Simulation summary

formula & space group & system & theory & mean Fermi velocity vF [×10⁵ m/s] \\
\hline
lacunar spinel GaTa4Se8 & - & relaxed using the r2SCAN functional & PBEsol & 1.59 \\
LaRh2B2C & I4/mmm & r2SCAN structure & HSE06 & 7.12 \\